Zr2Si on H-terminated diamond(001)
functional: DFT-r2SCAN
interface energy: 2.34 J/m²

a-Ti₀.₈Ho₀.₂O₁.₁₆N₀.₅–4H-SiC interface
functional: r2SCAN with hybrid band edges
remark: a learned potential made the glass; 4f levels left out
hole barrier: 1.082 eV

a-Ge₀.₇Hf₀.₃O₂–4H-SiC interface
functional: dielectric-dependent PBE0
remark: a learned potential made the glass
calculated insulator gap: 6.584 eV

NbIr₃–CdZnTe₂(001) interface
functional: DFT-r2SCAN
interface energy: 1.02 J/m²

TiH₂(101) (I4/mmm)/Pb(111) (Fm3̄m) stack
functional: r2SCAN+rVV10
work of separation: 0.97 J/m²
shortest distance across: 2.39 Å
contact potential: 0.65 eV

CuPd(110) on a polar orthorhombic hafnia-type HfO₂(110) substrate
functional: r2SCAN+rVV10 with HSE06 band edges
electron barrier: 3.16 eV

TaSi₂–Si(001) interface, with segregated Mg
functional: DFT-r2SCAN
interface energy: 1.54 J/m²

amorphous Hf0.9Sc0.1O1.95 on GaN
functional: DFT-r2SCAN
remark: a learned potential made the glass
insulator density: 8.464 g/cm³
insulator's optical permittivity: 4.087

GdVO₄(100) (I4₁/amd)/Rb₂PtS₂(011) (Immm) stack
functional: r2SCAN+rVV10
work of separation: 0.68 J/m²
shortest distance across: 2.60 Å
interface dipole: 2.26 eV

SnSe2 on SnS2
functional: r2SCAN+rVV10 with HSE06 band edges
electron barrier from the lower sheet into the upper: -0.135 eV

vertical ZrS₂/ZrSeS heterostructure of monolayers
functional: r2SCAN+rVV10
binding energy: 13.47 meV/Å²
spacing: 3.305 Å
interface dipole: 0.009 eV

YSi₂(101̄1) (P6/mmm)/YScO₃(100) (Pnma) stack
functional: r2SCAN+rVV10
remark: this method failed a lab check: work of separation
work of separation: 1.36 J/m²

ZnGa₂O₄(110) (Fd3̄m)/GaAs(110) (F4̄3m) stack
functional: r2SCAN+rVV10
work of separation: 1.19 J/m²
shortest distance across: 1.94 Å
interface dipole: 0.14 eV

PbTiO3/Ba0.5Sr0.5TiO3 on PbTiO3(001)
functional: a dielectric-dependent hybrid+SOC
hole barrier from the first layer into the second: 0.806 eV
calculated first layer's gap: 2.467 eV
calculated second layer's gap: 3.290 eV

Fm-3m BaF2(111) on Fm-3m CoSi2(111)
functional: r2SCAN+rVV10
remark: this method missed its lab check
static permittivity of the film along the normal: 7.40

Mo₂B(101) (I4/mcm)/ZnS(110) (F4̄3m) stack
functional: r2SCAN+rVV10
shortest distance across: 2.12 Å
interface dipole: -0.62 eV